First-principles data

rhombohedral Sc$_4$ZrTi$_2$O$_{12}$ [R$\bar{3}$, No. 148] | r2SCAN meta-GGA (remark: doubtful: it includes the strain energy of another functional's geometry) | energy of mixing from Sc4Ti3O12 and Sc4Zr3O12 in the R-3 structure: -4.613 meV/atom
NbSnS3Se [P3m1], neutral Nb interstitial, 24-atom cell | PBE+D3(BJ) | density of states within about 0.4 eV of the Fermi level: 0.538 states/eV per atom
hexagonal Ti$_5$Ge$_3$ [P6$_3$/mcm, No. 193], Hf dopant on a Ti site (8-fold site), substituted fraction x = 1/20 | WC | density of states within about 0.4 eV of the Fermi level: 0.722 states/eV per atom
tetragonal ordered Sn$_{0.125}$Ge$_{0.125}$Si$_{0.75}$ [P$\bar{4}$2m, No. 111], neutral Si-on-Ge antisite, 32-atom supercell, referenced to the pure elements | PET-OMat-S (machine-learned potential) | defect formation energy: -0.03 eV
monoclinic ordered PtGe$_{0.25}$Si$_{0.75}$ [P2$_1$/m, No. 11] | TPSS | density of states within about 0.4 eV of the Fermi level: 0.263 states/eV per atom
monoclinic PdPt$_2$Co$_3$O$_6$ [C2/m, No. 12] | DFT (PBEsol) | density of states within about 0.4 eV of the Fermi level: 0.290 states/eV per atom
orthorhombic Co$_3$Cu$_2$(001) [Immm, No. 71], 6.3 Å slab | r2SCAN meta-GGA | net moment: 1.09 μB/atom
monoclinic ordered NaCl$_{0.6}$Br$_{0.4}$ [C2/m, No. 12] | DFT (PBEsol) | shortest distance between two atoms: 2.768 Å
cubic In$_4$AsN$_3$ [P$\bar{4}$3m, No. 215], Sn dopant on a N site, substituted fraction x = 1/12 | DFT-LDA (remark: doubtful) | net spin moment of the cell: 0.003 μB | largest spin moment on one atom: 0.000 μB
orthorhombic Sn$_2$PbCdSeTe$_3$ [Pmmm, No. 47] | MACE-MPA-0 (machine-learned potential) | volume: 31.0 Å³/atom
wurtzite AlP [P63mc] | r2SCAN+D3(BJ)-ATM | elastic constant C44: 40.88 GPa
trigonal ordered Mg$_{0.25}$Cd$_{0.25}$Zn$_{0.5}$O [P3m1, No. 156] | DFT (PBE) | lattice constant a: 3.355 Å | lattice constant c: 21.95 Å